First-principles data

With DFT-LDA, we obtain for w-GaN with 16.7% Sc on the cation sublattice, ordered as complete columns parallel to c (Ga40Sc8N48 supercell, zero stress) (remark: not checked against measurements) a c-axis longitudinal acoustic velocity with piezoelectric stiffening of 7.66 km s⁻¹.